WCo [P63/mmc] by DFT-r2SCAN => colour parameter L* 80, a* (CIELAB colour) 1, CIE 1976 b* coordinate -1, C* (CIELAB color) 2
PdAuSe4 [P2/m] by DFT-r2SCAN => colour parameter L* 73, a* (CIELAB colour) 0.00, CIE 1976 b* coordinate -1, C* (CIELAB color) 1
Li3Pt2P [I41/amd, no. 141] by DFT-r2SCAN => colour parameter L* 77, a* (CIELAB colour) -1, CIE 1976 b* coordinate -3, C* (CIELAB color) 3
AcIrZn [P63/mmc, no. 194] by DFT-r2SCAN => colour parameter L* 81, a* (CIELAB colour) -4, CIE 1976 b* coordinate 4, C* (CIELAB color) 6
YPd4Au8 [I4/mmm, no. 139] by DFT-r2SCAN => colour parameter L* 79, a* (CIELAB colour) 1, CIE 1976 b* coordinate 3, C* (CIELAB color) 3
Hf3Cu4Si4 [Immm, no. 71] by DFT-r2SCAN => colour parameter L* 76, a* (CIELAB colour) -1, CIE 1976 b* coordinate -3, C* (CIELAB color) 3
Pd7Ga2Sn [I4/mmm, no. 139] by DFT-r2SCAN => colour parameter L* 81, a* (CIELAB colour) -1, CIE 1976 b* coordinate 2, C* (CIELAB color) 2
Hf3ZrAl8 [P3m1, no. 156] by DFT-r2SCAN => colour parameter L* 79, a* (CIELAB colour) -1, CIE 1976 b* coordinate 0.00, C* (CIELAB color) 1
Mg14ZnAl [Amm2] by DFT-r2SCAN => colour parameter L* 96, a* (CIELAB colour) 0.00, CIE 1976 b* coordinate 0.00, C* (CIELAB color) 0.00
RhCuGe [P4/nmm, no. 129] by DFT-r2SCAN => colour parameter L* 82, a* (CIELAB colour) -3, CIE 1976 b* coordinate 4, C* (CIELAB color) 5
TiFe6Ga [Cmmm, no. 65] by DFT-r2SCAN => colour parameter L* 77, a* (CIELAB colour) 0.00, CIE 1976 b* coordinate 1, C* (CIELAB color) 1
SrIrSn5 [P4/mmm, no. 123] by DFT-r2SCAN => colour parameter L* 81, a* (CIELAB colour) 1, CIE 1976 b* coordinate -1, C* (CIELAB color) 1
Pt2CuAg [R-3m, no. 166] by DFT-r2SCAN => colour parameter L* 83, a* (CIELAB colour) 1, CIE 1976 b* coordinate 4, C* (CIELAB color) 4
La3Ga3Si2 [Cmcm, no. 63] by DFT-r2SCAN => colour parameter L* 74, a* (CIELAB colour) 4, CIE 1976 b* coordinate 0.00, C* (CIELAB color) 4
Ba2RhInN [P4/mmm, no. 123] by r²SCAN+rVV10 => colour parameter L* 77, a* (CIELAB colour) 1, CIE 1976 b* coordinate 4, C* (CIELAB color) 4
TiO [P-6m2] by r²SCAN+U => colour parameter L* 79, a* (CIELAB colour) -2, CIE 1976 b* coordinate 0.00, C* (CIELAB color) 2
Y2Ni3PdSi4 [P-4m2] by DFT-r2SCAN => colour parameter L* 74, a* (CIELAB colour) 4, CIE 1976 b* coordinate 3, C* (CIELAB color) 5
La3Ga2Ge2 [C2/m, no. 12] by DFT-r2SCAN => colour parameter L* 75, a* (CIELAB colour) -1, CIE 1976 b* coordinate 3, C* (CIELAB color) 3
Au2AgIn [Pmmn, no. 59] by DFT-r2SCAN => colour parameter L* 87, a* (CIELAB colour) 1, CIE 1976 b* coordinate 0.00, C* (CIELAB color) 1
Co2Ni2Ir [C2/m, no. 12] by DFT-r2SCAN => colour parameter L* 84, a* (CIELAB colour) 1, CIE 1976 b* coordinate 1, C* (CIELAB color) 1
TiRhPdCu [Pmmm, no. 47] by DFT-r2SCAN => colour parameter L* 86, a* (CIELAB colour) -2, CIE 1976 b* coordinate 1, C* (CIELAB color) 2
Zr5NbRh4 [P4/mmm, no. 123] by DFT-r2SCAN => colour parameter L* 78, a* (CIELAB colour) 2, CIE 1976 b* coordinate 11, C* (CIELAB color) 11
Pt2AgGa2 [P4/mbm] by DFT-r2SCAN => colour parameter L* 77, a* (CIELAB colour) 2, CIE 1976 b* coordinate 5, C* (CIELAB color) 6
NiIr3 [I4/mmm, no. 139] by DFT-r2SCAN => colour parameter L* 89, a* (CIELAB colour) 1, CIE 1976 b* coordinate 0.00, C* (CIELAB color) 1
LiSc2Ir [Fm-3m, no. 225] by DFT-r2SCAN => colour parameter L* 71, a* (CIELAB colour) -1, CIE 1976 b* coordinate 6, C* (CIELAB color) 6
In3AsS2 [Immm, no. 71] by DFT-r2SCAN => colour parameter L* 57, a* (CIELAB colour) 7, CIE 1976 b* coordinate -16, C* (CIELAB color) 17
LaIr2SnSb [P4/nmm, no. 129] by DFT-r2SCAN => colour parameter L* 74, a* (CIELAB colour) -2, CIE 1976 b* coordinate 5, C* (CIELAB color) 5
Pd8Ge2Te [C2/m, no. 12] by DFT-r2SCAN => colour parameter L* 78, a* (CIELAB colour) 2, CIE 1976 b* coordinate 5, C* (CIELAB color) 6
SrMg4In4 [P42/nmc, no. 137] by DFT-r2SCAN => colour parameter L* 88, a* (CIELAB colour) 0.00, CIE 1976 b* coordinate 0.00, C* (CIELAB color) 0.00
Mg8Rh2Au [C2/m] by DFT-r2SCAN => colour parameter L* 82, a* (CIELAB colour) -1, CIE 1976 b* coordinate -1, C* (CIELAB color) 2
Sr2LaIr9 [R-3m, no. 166] by DFT-r2SCAN => colour parameter L* 84, a* (CIELAB colour) 2, CIE 1976 b* coordinate 3, C* (CIELAB color) 4
SrCa2Cu2 [P4/mbm, no. 127] by DFT-r2SCAN => colour parameter L* 83, a* (CIELAB colour) 1, CIE 1976 b* coordinate 7, C* (CIELAB color) 8